With AFQMC on cohesion (against r2SCAN), we obtain for MgZnO₂ (#156) a ΔE_coh (AFQMC − DFT) of -0.02 eV/atom.